* Ca1 Pd2 Zr1 [P4/mmm, no. 123]: r²SCAN reflectance (450 nm) 42 %, reflectance (550 nm) 49 %, reflectance (633 nm) 58 %, reflectance (650 nm) 61 %
* Al1 Mn4 Ti5 [P4/mmm, no. 123]: r²SCAN reflectance (450 nm) 52 %, reflectance (550 nm) 53 %, reflectance (633 nm) 54 %, reflectance (650 nm) 54 %
* Cu1 Sn2 Y1 [P4/nmm, no. 129]: r²SCAN reflectance (450 nm) 48 %, reflectance (550 nm) 45 %, reflectance (633 nm) 63 %, reflectance (650 nm) 66 %
* La4SnSe2S [Imma]: r2SCAN+rVV10 reflectance (450 nm) 28 %, reflectance (550 nm) 32 %, reflectance (633 nm) 33 %, reflectance (650 nm) 34 %
* TiPd3Sn [Cmcm]: r²SCAN reflectance (450 nm) 52 %, reflectance (550 nm) 49 %, reflectance (633 nm) 50 %, reflectance (650 nm) 51 %
* Ca2 Mg3 Pt2 Sn1 [Cm, no. 8]: r²SCAN reflectance (450 nm) 48 %, reflectance (550 nm) 50 %, reflectance (633 nm) 57 %, reflectance (650 nm) 59 %
* Sn3 Y1 [I4/mmm, no. 139]: r²SCAN reflectance (450 nm) 70 %, reflectance (550 nm) 71 %, reflectance (633 nm) 73 %, reflectance (650 nm) 73 %
* Ba3Ag2Zn4 [C2/m]: r²SCAN reflectance (450 nm) 59 %, reflectance (550 nm) 67 %, reflectance (633 nm) 70 %, reflectance (650 nm) 70 %
* Rh1 Ru2 Zr3 [P4/mmm, no. 123]: r²SCAN reflectance (450 nm) 45 %, reflectance (550 nm) 45 %, reflectance (633 nm) 51 %, reflectance (650 nm) 52 %
* Cu5 Ga6 [Immm, no. 71]: r²SCAN reflectance (450 nm) 80 %, reflectance (550 nm) 81 %, reflectance (633 nm) 79 %, reflectance (650 nm) 79 %
* B2 Ca2 Mg1 Rh5 [P4/mbm, no. 127]: r²SCAN reflectance (450 nm) 47 %, reflectance (550 nm) 49 %, reflectance (633 nm) 50 %, reflectance (650 nm) 51 %
* N2 Si1 Ti4 Zn1 [P-6m2, no. 187]: r²SCAN reflectance (450 nm) 49 %, reflectance (550 nm) 51 %, reflectance (633 nm) 52 %, reflectance (650 nm) 53 %
* Bi1 Sc4 Se2 Te1 [P2/m, no. 10]: r²SCAN reflectance (450 nm) 36 %, reflectance (550 nm) 33 %, reflectance (633 nm) 35 %, reflectance (650 nm) 36 %
* Ga1 Mg2 Pt3 [R-3m, no. 166]: r²SCAN reflectance (450 nm) 54 %, reflectance (550 nm) 61 %, reflectance (633 nm) 61 %, reflectance (650 nm) 62 %
* La3Pd2Pt2Ge4 [Immm]: r²SCAN reflectance (450 nm) 38 %, reflectance (550 nm) 37 %, reflectance (633 nm) 42 %, reflectance (650 nm) 44 %
* Co2 Pd1 [P-3m1, no. 164]: r²SCAN reflectance (450 nm) 67 %, reflectance (550 nm) 70 %, reflectance (633 nm) 74 %, reflectance (650 nm) 74 %
* YbAlB4 [Pbam]: r²SCAN reflectance (450 nm) 38 %, reflectance (550 nm) 45 %, reflectance (633 nm) 49 %, reflectance (650 nm) 50 %
* Mn1 Pt5 Sn1 [P4/mmm, no. 123]: r²SCAN reflectance (450 nm) 63 %, reflectance (550 nm) 62 %, reflectance (633 nm) 63 %, reflectance (650 nm) 63 %
* ScIr2Zn [P4/mmm]: r²SCAN reflectance (450 nm) 44 %, reflectance (550 nm) 52 %, reflectance (633 nm) 62 %, reflectance (650 nm) 62 %
* Au1 Pb1 Sm1 [P6_3/mmc, no. 194]: r²SCAN reflectance (450 nm) 50 %, reflectance (550 nm) 50 %, reflectance (633 nm) 53 %, reflectance (650 nm) 53 %
* C1 Fe1 Mn2 Ta1 [P4/mmm, no. 123]: r²SCAN reflectance (450 nm) 54 %, reflectance (550 nm) 57 %, reflectance (633 nm) 54 %, reflectance (650 nm) 54 %
* Mg16ZnAl12 [I-43m]: r²SCAN reflectance (450 nm) 85 %, reflectance (550 nm) 86 %, reflectance (633 nm) 84 %, reflectance (650 nm) 84 %
* Ca2 Pd1 Rh1 Sn4 [Amm2, no. 38]: r²SCAN reflectance (450 nm) 47 %, reflectance (550 nm) 49 %, reflectance (633 nm) 48 %, reflectance (650 nm) 48 %
* NdIr2Si2 [I4/mmm]: r²SCAN reflectance (450 nm) 44 %, reflectance (550 nm) 43 %, reflectance (633 nm) 48 %, reflectance (650 nm) 48 %